Relaxed structures from a DFT study of a 6-layer stack of BN in Ab Bc Ca Bc Ca Ab stacking; sites lettered from the bottom, anions in capitals

They can include metastable forms, forms that only their symmetry keeps from distorting, and reference structures, such as a clean host or a free molecule. Many lattices were held, and may come from another functional.

A free-standing sheet (6 B and 6 N atoms), relaxed in r2SCAN+rVV10:
12
Lattice="2.1632 -1.2489 0 2.1632 1.2489 0 0 0 30" pbc="T T F"
N 0 0 6.831
B 1.442 0 6.833
N 1.442 0 10.109
B 2.884 0 10.109
B 0 0 13.372
N 2.884 0 13.372
N 1.442 0 16.63
B 2.884 0 16.63
B 0 0 19.89
N 2.884 0 19.89
N 0 0 23.168
B 1.442 0 23.167

A free-standing sheet (6 B and 6 N atoms), relaxed in rev-vdW-DF2:
12
Lattice="2.1726 -1.2544 0 2.1726 1.2544 0 0 0 30" pbc="T T F"
N 0 0 6.839
B 1.448 0 6.84
N 1.448 0 10.111
B 2.897 0 10.112
B 0 0 13.373
N 2.897 0 13.373
N 1.448 0 16.629
B 2.897 0 16.629
B 0 0 19.888
N 2.897 0 19.887
N 0 0 23.16
B 1.448 0 23.159

A free-standing sheet (6 B and 6 N atoms), relaxed in optB86b-vdW:
12
Lattice="2.1739 -1.2551 0 2.1739 1.2551 0 0 0 30" pbc="T T F"
N 0 0 6.87
B 1.449 0 6.871
N 1.449 0 10.128
B 2.899 0 10.129
B 0 0 13.378
N 2.899 0 13.378
N 1.449 0 16.624
B 2.899 0 16.624
B 0 0 19.871
N 2.899 0 19.87
N 0 0 23.129
B 1.449 0 23.128

A free-standing sheet (6 B and 6 N atoms), relaxed in LDA:
12
Lattice="2.156 -1.2447 0 2.156 1.2447 0 0 0 30" pbc="T T F"
N 0 0 6.925
B 1.437 0 6.928
N 1.437 0 10.154
B 2.875 0 10.155
B 0 0 13.387
N 2.875 0 13.387
N 1.437 0 16.615
B 2.875 0 16.615
B 0 0 19.845
N 2.875 0 19.844
N 0 0 23.074
B 1.437 0 23.072
